First-principles data

PaPd2Sn (Fm-3m)
functional: DFT (r2SCAN)
calculated electronic band gap: 0.0 eV

TiCu2P2 (P-3m1)
functional: DFT (r2SCAN)
calculated electronic band gap: 0.0 eV

K3Br2Cl (I4/mmm), Br vacancy defect (VBr)
functional: r²SCAN, against HSE06's band edges
donor ionization energy: 1.38 eV
acceptor energy level EA measured from the top of the valence band: 5.75 eV
deepest defect energy level (above the VBM or below the CBM, whichever is closer): 1.38 eV

Ag on GaP(110)
functional: DFT-PBEsol
log10 of the midgap density of states: 14.41 per eV and cm²
work of separation per unit area: 1.63 J/m²